## MgO3Pd2 (Immm)
DFT-r2SCAN results
atomic volume: 10.7 Å^3/atom

## Al2AsIn2P3 (Amm2)
DFT-r2SCAN results
calculated density: 3.976 g cm⁻³
average distance from each atom to its closest neighbor: 2.439 Å
lattice parameter a: 4.059 Å
lattice parameter b: 8.090 Å
unit cell dimension c: 11.48 Å
As-site bond length averaged over the 4 nearest neighbours: 2.520 Å

## NiAs-type titanium monosulphide, [11-20], [1-100] shear strain component = +4.5%
DFT (LDA) results
DOS near EF (about ±0.2 eV): 0.511 states/eV per atom
average vF: 2.820 10⁵ m/s
total energy per atom referenced to zero strain: 5.849 meV per atom
shear stress τ: 3.286 GPa

## AuFe (P4/nmm)
PET-OMat-S (machine-learned potential) results
E_form: 0.08 eV per atom

## Ba4MgTe5 (R-3m)
rev-vdW-DF2 results
remark: doubtful: it includes the strain energy of another functional's geometry
E_form: -1.60 eV per atom

## Al4As2InP3 (R3m), under 1.5 GPa pressure
optB86b-vdW results
calculated bandgap energy: 1.16 eV

## Ge3Hf3N8 (R-3m), biaxial ε∥ = +3%, (11-20) plane
DFT-PBEsol results
atomic volume: 12.1 Å^3/atom

## Ge7Si3 (R3m)
DFT-PBEsol results
E_form: 0.01 eV per atom

## GeHgIn2Sr (I4mm)
rev-vdW-DF2 results
E_form: -0.31 eV per atom

## KTlCu2Br3Cl (P1)
DFT-PBEsol results
atomic volume: 28.7 Å^3/atom

## Ag3K3Sb2 (R-3m)
rev-vdW-DF2 results
atomic volume: 31.1 Å^3/atom

## B2 iron monosilicide, biaxial ε∥ = +2%, (110) plane
HSE12s results
total energy per atom referenced to zero strain: 10.65 meV per atom
mean in-plane normal stress in the tension-positive convention: 8.363 GPa

## Hf2Ir (I4/mmm)
PET-MAD-S 1.6 (machine-learned potential) results
remark: without LO-TO splitting
highest optical phonon frequency at Γ: 176 1/cm

## GeH6K2 (Fm-3m), using the K2SiH6 cell parameters
MACE-MPA-0 (machine-learned potential) results
remark: without LO-TO splitting
highest optical phonon frequency at Γ: 1568 1/cm

## AgCuHf (P4/nmm)
DFT-r2SCAN results
DOS near EF (about ±0.2 eV): 0.507 states/eV per atom
direction-averaged Drude plasma frequency: 3.121 eV
bare in-plane plasma frequency ωp,ab: 3.479 eV
unscreened plasma frequency along c: 2.237 eV
directionally averaged resistivity–mean free path product: 21.39 10⁻¹⁶ Ω m²
product of resistivity and electron mean free path in the ab plane: 16.54 10⁻¹⁶ Ω m²

## C4NbSi2Ta (P3m1)
DFT-r2SCAN results
lowest zone-center optical phonon frequency (negative if imaginary): 71.91 1/cm

## MgScCu3Ag (R3m)
DFT-r2SCAN results
DOS near EF (about ±0.4 eV): 0.490 states/eV per atom
max. Γ phonon freq. (computed cell): 287.5 1/cm
enthalpy of mixing ΔH_mix from the F-43m end members MgScCu4 and MgScAg4: 32.34 meV per atom

## Al2Pd (Fm-3m), biaxial ε∥ = +2.4%, (001) plane
PET-MAD-S 1.6 (machine-learned potential) results
total energy per atom referenced to zero strain: 7.733 meV per atom
mean in-plane normal stress in the tension-positive convention: 3.062 GPa

## Au3CuAg2 (C2/m), +1.5% uniaxial strain along [010]
HSE12s+SOC results
atomic volume: 16.7 Å^3/atom

## spinel magnesium orthogermanate, biaxial ε∥ = -1%, (001) plane
DFT-r2SCAN results
static dielectric constant κ: 7.9

## tetragonal yttrium orthoniobate, biaxial ε∥ = +0.8%, (001) plane
DFT-r2SCAN results
strain perpendicular to the (001) plane: -0.508 %

## CsKNa4Rb2Te4 (I4mm)
DFT-r2SCAN results
static dielectric constant κ: 8.1

## Al3W2 (P4/m)
MS-B86bl results
atomic volume: 15.2 Å^3/atom

## zinc-blende ZnTe, +1.6% strain applied along the [111] axis
bond-order (force field) results
total energy per atom referenced to zero strain: 1.467 meV per atom
applied uniaxial stress (σ > 0 for tension): 1.070 GPa